Computed values

Q: What does r²SCAN+rVV10 give for the WSe₇F₄₈(112̄0) surface [R3̄, No. 148]?
A: The surface energy per unit area is 0.1 J m⁻².

Task: estimate the r2SCAN meta-GGA result for the HfIrCu(031) surface [Imma, No. 74].
Answer: surface energy per unit area 2.3 J m⁻²

Task: estimate the r2SCAN meta-GGA result for the (114) surface of SnGe2Si [I-42d] (remark: may be polar).
Answer: surface energy per unit area 1.1 J m⁻²

Q: What does r2SCAN meta-GGA give for the Ba₃SrNb₂O₉(101̄1) surface [P3̄m1, No. 164] (remark: perhaps lowered by a distortion)?
A: The surface energy per unit area is 0.8 J m⁻².

Q: What does r²SCAN+rVV10 give for the hexagonal Sb₂Te(0001) surface?
A: The surface energy per unit area is 0.2 J m⁻².

Q: What does r2SCAN meta-GGA give for the MgZn₂Te₃(101) surface [Cc, No. 9]?
A: The surface energy per unit area is 0.3 J m⁻².

Q: What does r2SCAN meta-GGA give for the Ta₆CN₂(112̄1) surface [P3̄1m, No. 162]?
A: The surface energy per unit area is 2.7 J m⁻².

Task: estimate the r2SCAN meta-GGA result for the Be₈Sn₇SiAs₁₆(100) surface [I4̄, No. 82] (remark: perhaps lowered by a distortion).
Answer: surface energy per unit area 0.9 J m⁻²